Crystal & Symmetry & Case & Functional & Rough share of the projected density of states at the Fermi level (on Si) [%] & Rough share of the projected density of states at the Fermi level (on Mo) [%] \\
\hline
pentamolybdenum trisilicide (Mo5Si3) & I4/mcm & disorder due to antisite defects, S_LRO = 0.76, versus 1 for the ordered crystal and 0 for random site occupancy & r2SCAN on PBEsol geometries & 3 & 97 \\